r2SCAN run on SrMgPt2Ga4 in Amm2, #38 finished: lattice parameter a = 7.190 Å, unit-cell parameter b = 4.229 Å, c-axis lattice parameter = 9.933 Å, volumetric mass density = 8.588 g/cm3, ⟨dNN⟩ = 2.638 Å
r2SCAN run on B3PAsSb in P3m1, #156, at 4 GPa finished: lattice parameter a = 3.409 Å, c-axis lattice parameter = 8.383 Å, volumetric mass density = 5.120 g/cm3, ⟨dNN⟩ = 2.030 Å, shortest B–neighbor distance in the first coordination shell = 1.911 Å, longest B–X distance (X = first-shell neighbor) = 2.259 Å